Task: estimate the r²SCAN result for diffusion of interstitial Pd in rutile tin dioxide (No. 136) (path: the lowest for long-range travel along one line, charge +2) (remark: not checked against measurements).
Answer: Em(ΔV/V0 = -1.5%, hydrostatic strain) 0.873 eV, Em(ΔV/V0 = +1.5%, hydrostatic strain) 0.878 eV, Em at -2% biaxial (001) in-plane strain 0.920 eV, Em at +2% biaxial (001) in-plane strain 0.821 eV, minimum hopping barrier among orientations at ε = -1% under uniaxial stress σ ∥ [100] 0.908 eV and minimum hopping barrier among orientations at ε = +1% under uniaxial stress σ ∥ [100] 0.899 eV

Q: What does r²SCAN give for diffusion of interstitial Zn in wurtzite beryllium oxide (path: the lowest for long-range travel within one plane, charge +2) (remark: not checked against measurements)?
A: The Em(ΔV/V0 = -1.5%, hydrostatic strain) is 1.100 eV, the Em(ΔV/V0 = +1.5%, hydrostatic strain) is 1.069 eV, the Em at -2% biaxial (001) in-plane strain is 1.032 eV, the Em at +2% biaxial (001) in-plane strain is 1.090 eV, the minimum hopping barrier among orientations at ε = -1% under uniaxial stress σ ∥ [100] is 1.080 eV and the minimum hopping barrier among orientations at ε = +1% under uniaxial stress σ ∥ [100] is 1.089 eV.

Task: estimate the r²SCAN result for diffusion of interstitial La in cubic scandium oxide (No. 206) (path: the lowest for long-range travel, charge +3) (remark: a rival form or path lies close; not checked against measurements).
Answer: Em(ΔV/V0 = -1.5%, hydrostatic strain) 2.817 eV, Em(ΔV/V0 = +1.5%, hydrostatic strain) 2.580 eV, diffusion barrier with +2% equibiaxial strain applied in the (001) plane (most favourable orientation) 2.334 eV, minimum hopping barrier among orientations at ε = -1% under uniaxial stress σ ∥ [110] 2.680 eV and minimum hopping barrier among orientations at ε = +1% under uniaxial stress σ ∥ [110] 2.629 eV

Task: estimate the r²SCAN result for Sb migration by the interstitial mechanism in cubic Y2O3 (Ia-3) (path: the lowest for long-range travel, charge -1) (remark: a rival form or path lies close; not checked against measurements).
Answer: Em(ΔV/V0 = -1.5%, hydrostatic strain) 1.588 eV, Em(ΔV/V0 = +1.5%, hydrostatic strain) 1.646 eV, diffusion barrier with -2% equibiaxial strain applied in the (001) plane (most favourable orientation) 1.412 eV, minimum hopping barrier among orientations at ε = -1% under uniaxial stress σ ∥ [110] 1.574 eV and minimum hopping barrier among orientations at ε = +1% under uniaxial stress σ ∥ [110] 1.574 eV

Task: estimate the r²SCAN result for diffusion of interstitial Zr in sinoite (disilicon dinitride oxide) (path: the lowest for long-range travel along one line, charge +2) (remark: the supercell may bias an open shell's anisotropy; not checked against measurements).
Answer: Em(ΔV/V0 = -1.5%, hydrostatic strain) 1.271 eV, Em(ΔV/V0 = +1.5%, hydrostatic strain) 1.183 eV, Em at -2% biaxial (001) in-plane strain 1.379 eV, Em at +2% biaxial (001) in-plane strain 1.062 eV, activation energy for migration with uniaxial stress along [100] giving -1% strain 1.242 eV and activation energy for migration with uniaxial stress along [100] giving +1% strain 1.215 eV

Task: estimate the PBEsol result for Al-vacancy-assisted migration of Al-site Au in face-centered cubic aluminum (path: the lowest for long-range travel) (remark: a rival form or path lies close; this method missed its lab check).
Answer: Em(ΔV/V0 = -1.5%, hydrostatic strain) 0.576 eV, Em(ΔV/V0 = +1.5%, hydrostatic strain) 0.518 eV, diffusion barrier with -2% equibiaxial strain applied in the (111) plane (most favourable orientation) 0.555 eV, diffusion barrier with +2% equibiaxial strain applied in the (111) plane (most favourable orientation) 0.472 eV, minimum hopping barrier among orientations at ε = -1% under uniaxial stress σ ∥ [100] 0.548 eV and minimum hopping barrier among orientations at ε = +1% under uniaxial stress σ ∥ [100] 0.513 eV

Task: estimate the r²SCAN result for O-vacancy-assisted migration of O-site S in θ-alumina (path: the lowest for long-range travel along one line, charge +2) (remark: a rival form or path lies close; not checked against measurements).
Answer: Em(ΔV/V0 = -1.5%, hydrostatic strain) 2.146 eV, Em(ΔV/V0 = +1.5%, hydrostatic strain) 2.311 eV, Em at -2% biaxial (001) in-plane strain 1.881 eV, Em at +2% biaxial (001) in-plane strain 2.667 eV, activation energy for migration with uniaxial stress along [100] giving -1% strain 2.003 eV and activation energy for migration with uniaxial stress along [100] giving +1% strain 2.463 eV

Q: What does r²SCAN give for Ge-vacancy-assisted migration of Ge-site W in rutile germanium dioxide (path: the lowest for long-range travel along one line, charge -2) (remark: not checked against measurements)?
A: The Em(ΔV/V0 = -1.5%, hydrostatic strain) is 4.795 eV, the Em(ΔV/V0 = +1.5%, hydrostatic strain) is 4.448 eV, the Em at -2% biaxial (001) in-plane strain is 4.859 eV, the Em at +2% biaxial (001) in-plane strain is 4.316 eV, the activation energy for migration with uniaxial stress along [100] giving -1% strain is 4.647 eV and the activation energy for migration with uniaxial stress along [100] giving +1% strain is 4.576 eV.